First-principles data

Crystal; Space group; Case; Functional; Remark; Result; measured
GaAl2N3; Cm; -; r²SCAN; -; "crystal density 4.27 g/cm^3; E_compound − E_competing phases 6 meV/atom; E_coh per atom 5.36 eV per atom"; -
hafnium tungstate; C2/c; -; r²SCAN+rVV10; -; K0 121 GPa; HfW2O8 (α, P213): bulk modulus 69 GPa (298 K)
Zr2CoSi2; C2/m; -; r²SCAN; -; magnetic moment per atom 0.0 Bohr magnetons per atom; -
Tm2Ir3Ga9; Cmcm; -; r²SCAN; -; "width of the photon-energy interval showing hyperbolic behaviour 0.00 eV; chroma in the L*a*b* color space 1; lightness L* 76; red–green coordinate a* -1; CIE b* -1; minimum plasma frequency over polarization directions 2.82 eV"; -
ThTc2Al10; Cmcm; -; r²SCAN; -; "current spin polarization P (majority minus minority) 0.00 %; minimum plasma frequency over all directions 1.93 eV; maximum directional plasma frequency ωp,max 2.40 eV; bulk resistivity times mean free path, ρ0λ 31.4 10⁻¹⁶ Ω m²; minimum ρλ over the transport axes 29.0 10⁻¹⁶ Ω m²; ρ0λ along the worst transport axis 35.8 10⁻¹⁶ Ω m²"; -
Sc3IrSi3; C2/m; -; r²SCAN; -; calculated Eg 0.0 eV; -
ordered Mg0.5Zn0.5S; Pna2_1; -; r²SCAN with independent particles and HSE06's gap, where absorption reaches 1 per μm; -; absorption onset (α = 1 μm⁻¹) 4.00 eV; -
Ga2SiTe; I-42d; temperature: 300, bands: hse06, carriers: electrons, doping: 19; strained cells' stresses (r²SCAN+rVV10); -; input longitudinal modulus for the AMSET calculation 107 GPa; -
CsTlHg2S4; I222; (001) surface plane; r²SCAN; -; surface energy σ 0.1 J/m²; -
P4Se5; P2_1; -; r²SCAN, static, by perturbation theory; -; "maximum static SHG coefficient for parallel polarizations 38.75 pm/V; powder-averaged static SHG coefficient 22.72 pm/V"; -
Bi2OSe2; C2/m; -; r²SCAN+rVV10; -; V/N 25 A^3/atom; -
tribarium silicate; I4/mcm; -; HSE; -; E_f -3.0 eV per atom; -
strontium gallate; P2_1/c; -; r²SCANh; without LO-TO splitting; ω_max(Γ) 787 1/cm; -
LaOsGe3; I4mm; -; r²SCAN; -; E_f -0.6 eV per atom; -
BeSnAsP; Cc; -; HSE; -; "κL along a at 300 K (HSE06, BTE) 29.96 W/(m K); κL along b at 300 K (BTE, HSE06) 31.53 W/(m K); BTE-predicted c-direction phonon thermal conductivity κph at 300 K in HSE06 29.33 W/(m K); κ-weighted median phonon MFP (HSE06, BTE, 300 K) 517.9 nm; HSE06-BTE average κ_lat at 300 K with no isotope scattering 33.08 W/(m K); relative weight of the four-phonon channel in the scattering of phonons that carry heat, from HSE06-based Boltzmann transport at 300 K 5.8 %"; -
Ti2MoB6; P6/mmm; -; r²SCAN; -; "crystal density 5.53 g/cm^3; E_compound − E_competing phases 44 meV/atom; E_coh per atom 6.62 eV per atom; density of states at the Fermi level 0.23 per eV per atom"; -
SnNb2O6; C2/c; temperature: 300; HSE; -; "lattice thermal conductivity (LTC) along the highest-LTC direction, HSE06-BTE, 300 K 2.51 W/(m K); HSE06-BTE average κ_lat at 300 K with no isotope scattering 1.86 W/(m K); relative weight of the four-phonon channel in the scattering of phonons that carry heat, from HSE06-based Boltzmann transport at 300 K 20.9 %; κ-weighted median phonon MFP (HSE06, BTE, 300 K) 2.5 nm; κL along a at 300 K (HSE06, BTE) 1.62 W/(m K); κL along b at 300 K (BTE, HSE06) 1.61 W/(m K)"; -
Fe9Al7O24; P1; -; r²SCAN+U; -; calculated Eg 2.2 eV; -
MgCd2ZnTe4; I-4; -; HSE; -; calculated Eg 2.1 eV; -
Y4Ga2O; P2_1/m; -; Boltzmann equation in r²SCAN; "without scattering by electrons or spins; metallic, and in good metals electrons carry most of the heat; the lattice part leaves out scattering by electrons, so may be too high"; "ratio of maximum to minimum directional lattice thermal conductivity at 300 K from the Boltzmann transport equation with the r2SCAN functional 1.54; lowest directional κL at 300 K (r2SCAN, phonon BTE) 2.22 W/(m K); average κL (r2SCAN, 300 K) 2.7 W/(m K)"; -
CsAs2Te4; P-1; -; r²SCAN+rVV10; -; "crystal density 5.12 g/cm^3; E_compound − E_competing phases 77 meV/atom; E_coh per atom 2.69 eV per atom"; -
ZnInAlS4; I-4; temperature: 300; HSE; -; BTE-predicted c-direction phonon thermal conductivity κph at 300 K in HSE06 12.03 W/(m K); -
zinc chromite; Fd-3m; -; r²SCAN with the gap of HSE06, with independent particles; -; "optical constant k of the film at 365 nm 0.00; film n at 365 nm 2.19"; -
barium germanate; I4_1/a; -; HSE; -; E_f -2.2 eV per atom; -